DFT results

| formula | functional | remark | result |
|---|---|---|---|
| gas-phase dissociative ionization e⁻ + ZnMe(OSiH3) → Zn(OSiH3) + CH3⁺ + 2 e⁻ | CCSD(T)//ωB97X-D3(BJ) | not checked against measurements | thermodynamic threshold (T = 0 K) 13.16 eV |
| CCOH(ads) on Ru(10-11) | optB88-vdW//rev-vdW-DF2 | the same calculation in rev-vdW-DF2 missed its lab check | formation energy (gas-phase references: CH4, H2O, H2) 2.14 eV |